Q: What does HSE give for tungsten diselenide (space group P42/mnm, No. 136)?
A: The density of states N(E) averaged over approximately E_F ± 0.4 eV is 0.475 states/eV per atom and the largest normal-mode wavenumber at the simulation cell's Brillouin-zone center is 302.9 1/cm.

Task: estimate the r2SCAN+D3(BJ) result for ZrPt2S5Se (space group P3m1, No. 156).
Answer: mass density 6.604 g/cm^3, average nearest-neighbour interatomic distance 2.458 angstrom, lattice parameter a 3.601 angstrom, lattice parameter c 16.14 angstrom and Zr-site bond length averaged over the 6 nearest neighbours 2.601 angstrom

Q: What does GGA-PBEsol give for K2CaH3F (space group Immm, No. 71) (biaxially strained by -0.5% in the (001) plane)?
A: The cell volume per atom is 19 Å³ per atom.

Task: estimate the PBEsol+DMFT result for HfMnAu4 (space group P4/mmm, No. 123) (under 4 GPa).
Answer: max. long-lived d moment (PM state) 3.866 μB and max. d-shell μ_inst 3.957 μB

Task: estimate the WC result for Zr2N2O (space group I4/mmm, No. 139).
Answer: elastic stiffness constant C33 277.6 GPa, elastic stiffness constant C44 14.65 GPa, Poisson's ratio (Hill) 0.393, aggregate compressional wave velocity V_P 6.955 km s⁻¹, speed of sound (shear waves, polycrystal) 2.919 km s⁻¹ and Θ_D (elastic) 377.2 K

Task: estimate the AM05 result for SrAuAs (space group P-6m2, No. 187).
Answer: cell volume per atom 24 Å³ per atom

Task: estimate the SevenNet-0 (machine-learned potential) result for CuHg2GaSe4 (space group I-4, No. 82) (+1.5% [110]/[001] shear strain).
Answer: strain energy per atom 0.355 meV/atom and σ_shear 0.289 GPa

Q: What does r2SCAN-L give for Zn2CdSe2Te (space group Cmc21, No. 36)?
A: The harmonic mean of the directional hole effective masses is 0.284 m0.

Task: estimate the optPBE-vdW result for RbSnInBr4Cl2 (space group C2).
Answer: cell volume per atom 37 Å³ per atom

Q: What does PBEsol+D3 give for BaSe2S (space group P-421m, No. 113)?
A: The K_0 is 38 GPa.

Q: What does LDA give for B4N3P (space group Cm) (-1.5% biaxial strain in the (001) plane, other dimensions held)?
A: The calculated E_gap is 0.6 eV.

Task: estimate the GGA-PBEsol result for MoPtAl2 (space group P4/mmm) (-3% biaxial strain in the (001) plane).
Answer: density of states N(E) averaged over approximately E_F ± 0.2 eV 0.753 states/eV per atom, mean magnitude of the group velocity on the Fermi surface 3.084 10⁵ m/s, strain energy per atom 10.27 meV/atom and avg. in-plane stress (+ = tension) -4.322 GPa

Q: What does r²SCAN give for BTaO4 (space group F-43m, No. 216) (remark: doubtful)?
A: The harmonic mean of the directional hole effective masses is 1.897 m0.

Task: estimate the HSE06+D3(BJ) result for NbTe2IBr (space group P-1).
Answer: formation enthalpy -0.7 eV per atom

Task: estimate the rev-vdW-DF2 result for L12 tantalum trialuminide (remark: without LO-TO splitting).
Answer: ω_max(Γ) 330 1/cm

Q: What does r2SCAN+D3(BJ) give for akimotoite (magnesium metasilicate) (+4.5% [11-20]/[0001] shear strain)?
A: The calculated E_gap is 7.2 eV.
In the lab, unstrained MgSiO3 (enstatite, Pbca) shows a band gap of 8.8 eV (300 K, normal-incidence specular reflectance).

Q: What does rigid-ion Morse (force field) give for ordered Sr0.75Ca0.25O (space group Cmmm, No. 65) (remark: without LO-TO splitting)?
A: The ω_max(Γ) is 503 1/cm.

Q: What does GGA-PBEsol give for Pd2Au3In3 (space group P-62m, No. 189)?
A: The cell volume per atom is 18 Å³ per atom.

Q: What does GGA-PBEsol give for YCu2Si (space group P63/mmc, No. 194)?
A: The K_0 is 109 GPa.

Task: estimate the rVV10 result for ordered GaSe0.5S0.5 (space group P3m1, No. 156) (uniaxially strained by +1.5% along [1-100], zero transverse strain).
Answer: calculated E_gap 0.6 eV

Q: What does r2SCAN+rVV10 give for BaPb3O4 (space group I4mm) (remark: doubtful: it relaxed to a cell whose proportions differ from the given one's by over 8%)?
A: The cell volume per atom is 20 Å³ per atom.

Q: What does GGA-PBEsol give for TiCuAl4 (space group P4/mmm, No. 123) (remark: without LO-TO splitting)?
A: The ω_max(Γ) is 331 1/cm.

Q: What does SOGGA give for ZrNiCuSi2 (space group I-4m2, No. 119)?
A: The elastic stiffness constant C33 is 293.9 GPa, the elastic stiffness constant C44 is 110.1 GPa, the Poisson's ratio (Hill) is 0.276, the aggregate compressional wave velocity V_P is 6.783 km s⁻¹, the speed of sound (shear waves, polycrystal) is 3.773 km s⁻¹ and the Θ_D (elastic) is 524.2 K.

Q: What does optB88-vdW give for HfTiAg (space group P4/nmm, No. 129)?
A: The cell volume per atom is 19 Å³ per atom.

Q: What does LDA give for ordered Mg0.5Zn1.5YSi2 (space group Fmmm, No. 69)?
A: The density of states N(E) averaged over approximately E_F ± 0.4 eV is 0.310 states/eV per atom.

Task: estimate the HSE result for titanium arsenide (space group P4/nmm, No. 129).
Answer: density of states N(E) averaged over approximately E_F ± 0.2 eV 0.516 states/eV per atom and mean magnitude of the group velocity on the Fermi surface 5.062 10⁵ m/s

Q: What does PET-OMat-S (machine-learned potential) give for TaTiVN3 (space group P3)?
A: The K_0 is 270 GPa.

Task: estimate the HSE result for Ga2Te3 (space group I41md) (remark: doubtful: it includes the strain energy of another functional's geometry).
Answer: formation enthalpy -0.4 eV per atom
As measured, Ga2Te3 (α, F-43m) has a formation enthalpy of -239 kJ/mol.

Q: What does HSE12 give for AuCu I (remark: without LO-TO splitting)?
A: The ω_max(Γ) is 184 1/cm.

Task: estimate the HSE result for CdP2 (space group I4122) (remark: doubtful: it includes the strain energy of another functional's geometry).
Answer: formation enthalpy -0.2 eV per atom

Task: estimate the LDA result for GeBiTe2Se (space group C2, No. 5) (+1% (001) biaxial strain, out-of-plane dimension fixed).
Answer: strain energy per atom 1.534 meV/atom and avg. in-plane stress (+ = tension) 0.840 GPa

Q: What does GGA-PBEsol give for ordered ZnS0.5Se0.25Te0.25 (space group Cm, No. 8)?
A: The mass density is 5.013 g/cm^3, the average nearest-neighbour interatomic distance is 2.384 angstrom, the lattice parameter a is 14.68 angstrom, the lattice parameter b is 3.965 angstrom, the lattice parameter c is 6.839 angstrom and the angle between the a and c axes of the conventional cell is 117.7 degrees.